First-principles data

Within DFT (PBE), ordered Na0.8Li0.2H in I4/mmm is found to have a hole mass (harmonic mean over directions) of 0.809 m_e, a shear modulus (Hill average) of 21.04 GPa, a Young's modulus (Hill average) of 49.08 GPa, an elastic constant C11 of 54.34 GPa and an elastic constant C12 of 5.82 GPa.
In the lab, ZnS (phase not stated) shows a hole mass of 0.58 m_e. 8H-zinc monosulfide in P63mc was studied in DFT (PBEsol), where its hole mass (harmonic mean over directions) equals 0.377 m_e.